| compound | symmetry | system | functional | remark | result |
|---|---|---|---|---|---|
| perovskite VGdO3 (100) | - | thickness t = 5.6 Å | PBEsol | not the ground state | average nearest-neighbor distance ⟨dNN⟩ 1.966 angstrom; distance between the top and bottom atomic planes of the slab 4.671 angstrom; minimum nearest-neighbour distance 1.854 angstrom |
| W2SnS4Se2 | Cm | sheet, 2 layers | r²SCAN+D3(BJ) | - | average nearest-neighbor distance ⟨dNN⟩ 2.462 angstrom; geometric thickness (center to center of the outermost atoms) 9.675 angstrom; average interlayer distance d 6.249 angstrom |